First-principles data

SevenNet-l3i5 (machine-learned potential) gives CaRhNiGe2 in I-4m2 an elastic constant C44 of 32.50 GPa, a Poisson's ratio (Hill average) of 0.345, a longitudinal speed of sound in a polycrystal of 4.389 km/s, a transverse speed of sound in a polycrystal of 2.135 km/s and an elastic Debye temperature of 274.0 K.
r2SCAN+D3(BJ)-ATM predicts that CdLuPO in R$\bar{3}$m has a mean electron mass of 0.30 m_e.
PET-MAD-S 1.6 (machine-learned potential) gives SiGe in Iba2 a volume of 19.6 Å³/atom.
DFT-r2SCAN gives NbRh2Hg in I4/mmm a lowest optical phonon at the zone centre (negative if imaginary) of 95.60 cm⁻¹.